DFT results

Crystal  Space group  System  observed  Theory  Remark  Result
cubic ScZrCo$_{4}$  F-43m  -  -  DFT (PBEsol)  -  orientationally averaged unscreened plasma frequency 3.131 eV; ⟨ρλ⟩ (orientational average) 11.32 10⁻¹⁶ Ω m²; ν$_{H}$ 0.302; aggregate compressional wave velocity V$_{P}$ 6.277 km s⁻¹; shear sound speed (polycrystalline) 3.343 km s⁻¹; θ$_{D}$^el 473.8 K
cubic CuSn$_{2}$  Fm-3m  fixed PdSn$_{2}$ cell  -  DFT (PBEsol)  -  orientationally averaged unscreened plasma frequency 8.779 eV; ⟨ρλ⟩ (orientational average) 8.267 10⁻¹⁶ Ω m²
cubic Sr$_{4}$Zn  Pm-3m  fixed Sr$_{4}$Ag cell  -  r2SCAN meta-GGA  -  orientationally averaged unscreened plasma frequency 2.987 eV; ⟨ρλ⟩ (orientational average) 18.98 10⁻¹⁶ Ω m²
trigonal In$_{2}$GaNSb$_{2}$  P3m1  (11-20) in-plane biaxial strain of -1.5%  -  r2SCAN meta-GGA  -  orientationally averaged unscreened plasma frequency 1.957 eV; ⟨ρλ⟩ (orientational average) 66.81 10⁻¹⁶ Ω m²; ΔE vs. the undeformed cell 3.703 meV atom⁻¹; mean in-plane normal stress in the tension-positive convention -1.644 GPa
orthorhombic BaCdAl$_{2}$Si  Imm2  -  -  DFT (PBEsol)  doubtful  orientationally averaged unscreened plasma frequency 3.119 eV; ⟨ρλ⟩ (orientational average) 32.27 10⁻¹⁶ Ω m²
rutile RuO$_{2}$  -  [110]–[001] shear strain: +5.4%  unstrained RuO2 (P42/mnm): plasma energy = 5.22 eV (Drude term of Drude-Lorentz fit, bulk)  DFT (PBEsol)  -  orientationally averaged unscreened plasma frequency 3.623 eV; ⟨ρλ⟩ (orientational average) 11.79 10⁻¹⁶ Ω m²; ΔE vs. the undeformed cell 10.78 meV atom⁻¹; stress in shear 6.237 GPa
tetragonal ordered SrAgSi$_{0.5}$Ge$_{0.5}$  P4mm  -  -  r2SCAN meta-GGA  doubtful  orientationally averaged unscreened plasma frequency 3.664 eV; ħω_p,ab 4.328 eV; ⟨ρλ⟩ (orientational average) 18.21 10⁻¹⁶ Ω m²; ab-plane ρ × λ 13.11 10⁻¹⁶ Ω m²; ρ$_{0}$ × λ (∥ c) 82.30 10⁻¹⁶ Ω m²
tetragonal ordered YTaGe$_{0.5}$Si$_{0.5}$  P4mm  -  -  DFT (PBEsol)  -  orientationally averaged unscreened plasma frequency 3.126 eV; intraband plasma energy for polarisation parallel to the c axis 3.059 eV; ⟨ρλ⟩ (orientational average) 13.57 10⁻¹⁶ Ω m²; ab-plane ρ × λ 12.97 10⁻¹⁶ Ω m²; ρ$_{0}$ × λ (∥ c) 14.96 10⁻¹⁶ Ω m²
HfScCu  P4/mmm  -  -  r2SCAN meta-GGA  -  orientationally averaged unscreened plasma frequency 3.545 eV; ħω_p,ab 3.920 eV; intraband plasma energy for polarisation parallel to the c axis 2.639 eV; ⟨ρλ⟩ (orientational average) 10.04 10⁻¹⁶ Ω m²; ab-plane ρ × λ 8.434 10⁻¹⁶ Ω m²; ρ$_{0}$ × λ (∥ c) 16.21 10⁻¹⁶ Ω m²
Ga2NAs  R3m  -  -  r2SCAN meta-GGA  doubtful  orientationally averaged unscreened plasma frequency 2.171 eV; ħω_p,ab 2.439 eV; intraband plasma energy for polarisation parallel to the c axis 1.497 eV
cubic La$_{3}$YO  Pm-3m  fixed La$_{3}$InO cell  -  r2SCAN meta-GGA  -  orientationally averaged unscreened plasma frequency 4.229 eV; ⟨ρλ⟩ (orientational average) 14.14 10⁻¹⁶ Ω m²
cubic ZnGe$_{2}$  Fm-3m  -  -  r2SCAN+rVV10  -  orientationally averaged unscreened plasma frequency 9.136 eV; ⟨ρλ⟩ (orientational average) 8.617 10⁻¹⁶ Ω m²
CaCuGe  P-6m2  -  -  r2SCAN meta-GGA  -  orientationally averaged unscreened plasma frequency 5.121 eV; ħω_p,ab 4.017 eV; intraband plasma energy for polarisation parallel to the c axis 6.812 eV; ⟨ρλ⟩ (orientational average) 16.18 10⁻¹⁶ Ω m²; ab-plane ρ × λ 23.48 10⁻¹⁶ Ω m²; ρ$_{0}$ × λ (∥ c) 9.969 10⁻¹⁶ Ω m²
BaAg2Ga3  P6/mmm  -  -  r2SCAN meta-GGA  -  orientationally averaged unscreened plasma frequency 5.941 eV; ħω_p,ab 5.894 eV; intraband plasma energy for polarisation parallel to the c axis 6.035 eV; ⟨ρλ⟩ (orientational average) 13.22 10⁻¹⁶ Ω m²; ab-plane ρ × λ 13.22 10⁻¹⁶ Ω m²; ρ$_{0}$ × λ (∥ c) 13.23 10⁻¹⁶ Ω m²
ZrRh2Ga  I4/mmm  -  -  DFT (PBEsol)  doubtful  orientationally averaged unscreened plasma frequency 4.760 eV; ħω_p,ab 1.881 eV; ab-plane ρ × λ 87.58 10⁻¹⁶ Ω m²
MgMo2Pt3  P4/mmm  -  -  r2SCAN meta-GGA  -  orientationally averaged unscreened plasma frequency 5.412 eV; ħω_p,ab 5.659 eV; intraband plasma energy for polarisation parallel to the c axis 4.882 eV; ⟨ρλ⟩ (orientational average) 10.16 10⁻¹⁶ Ω m²; ab-plane ρ × λ 9.993 10⁻¹⁶ Ω m²; ρ$_{0}$ × λ (∥ c) 10.53 10⁻¹⁶ Ω m²
cubic CaPt$_{4}$Ag  F-43m  -  -  DFT (PBEsol)  -  orientationally averaged unscreened plasma frequency 4.431 eV; ⟨ρλ⟩ (orientational average) 13.66 10⁻¹⁶ Ω m²; ν$_{H}$ 0.311; aggregate compressional wave velocity V$_{P}$ 4.299 km s⁻¹; shear sound speed (polycrystalline) 2.251 km s⁻¹; θ$_{D}$^el 288.8 K
rhombohedral Nb$_{2}$W$_{3}$Al  R-3m  -  -  r2SCAN meta-GGA  doubtful  orientationally averaged unscreened plasma frequency 4.369 eV; intraband plasma energy for polarisation parallel to the c axis 4.279 eV
BaYAu2  P4/mmm  on the lattice of BaCaAu2  -  r2SCAN meta-GGA  -  orientationally averaged unscreened plasma frequency 4.588 eV; ħω_p,ab 4.602 eV; intraband plasma energy for polarisation parallel to the c axis 4.562 eV; ⟨ρλ⟩ (orientational average) 13.01 10⁻¹⁶ Ω m²; ab-plane ρ × λ 12.54 10⁻¹⁶ Ω m²; ρ$_{0}$ × λ (∥ c) 14.07 10⁻¹⁶ Ω m²
LaGa3Al2  P-3m1  -  -  DFT (PBEsol)  doubtful: two programs disagree under PBEsol  orientationally averaged unscreened plasma frequency 4.811 eV; intraband plasma energy for polarisation parallel to the c axis 2.739 eV; ρ$_{0}$ × λ (∥ c) 46.85 10⁻¹⁶ Ω m²
cubic Lu$_{4}$O  Pm-3m  -  -  DFT (PBEsol)  -  orientationally averaged unscreened plasma frequency 3.958 eV; ⟨ρλ⟩ (orientational average) 10.64 10⁻¹⁶ Ω m²
cubic LaAu$_{4}$Pd  F-43m  -  -  DFT (PBEsol)  -  orientationally averaged unscreened plasma frequency 4.331 eV; ⟨ρλ⟩ (orientational average) 13.57 10⁻¹⁶ Ω m²; ν$_{H}$ 0.360; aggregate compressional wave velocity V$_{P}$ 3.623 km s⁻¹; shear sound speed (polycrystalline) 1.693 km s⁻¹; θ$_{D}$^el 211.4 K
cubic MgScCuSn  F-43m  fixed MgScPdSn cell  -  r2SCAN meta-GGA  -  orientationally averaged unscreened plasma frequency 3.805 eV; ⟨ρλ⟩ (orientational average) 21.45 10⁻¹⁶ Ω m²
BaSr2Ca3  P4/mmm  -  -  DFT (PBEsol)  doubtful  orientationally averaged unscreened plasma frequency 1.739 eV; ħω_p,ab 1.778 eV; ab-plane ρ × λ 32.46 10⁻¹⁶ Ω m²